At the MACE-MPA-0 (machine-learned potential) level, Fe$_2$GaSi [P-6m2] (remark: without LO-TO splitting) shows a top optical phonon of 364 cm⁻¹.

According to r²SCAN, SrGaGeH [P3m1] (biaxial ε$_∥$ = -1%, (10-10) plane) (remark: without LO-TO splitting) has a top optical phonon of 1206 cm⁻¹.

According to r²SCAN, Sn2HfTiO6 [I4mm] (on the lattice of Ge2HfTiO6) (remark: without LO-TO splitting) has a top optical phonon of 844 cm⁻¹.

According to GGA-PBE, Li$_2$TaNbO$_6$ [R-3] (biaxial ε$_∥$ = -1.5%, (0001) plane) (remark: without LO-TO splitting) has a top optical phonon of 875 cm⁻¹.